| compound | case | functional | remark | result |
|---|---|---|---|---|
| amorphous SiO2 with 4.1 OH per nm² | inhibitor layer of (dimethylamino)dimethyl(octyl)silane (bound by SiMe2(nOct)(NMe2) + H* → SiC10H23* + C2H7N), 1.45 nm² cell | r²SCAN+rVV10 | this method missed its lab check on layers' densities and losses; one patch of a glass that a learned potential made; the slab has a lower form | saturation coverage (until sites run out or further molecules gain over 0.6 eV less than the first) 2.8 molecules per nm² |
| amorphous form of InGaZnO$_4$ | Ga atom (bonded to 4 O; 3.39 Å from the defect) at interstitial H (charge -1; as a hydroxyl; nearest metals Ga at 2.6 Å, Zn at 2.6 Å, Zn at 2.7 Å, In at 3.0 Å and Ga at 3.2 Å) | LAK on r²SCAN geometries | such values missed their lab check; a learned potential made the glass; it may ionize in a larger cell; metals trap two of the electrons, and in HSE06 such forms are almost never as stable as charge +1; includes a lasting rearrangement of the glass | quadrupole coupling C_Q of ⁷¹Ga 13.4 MHz |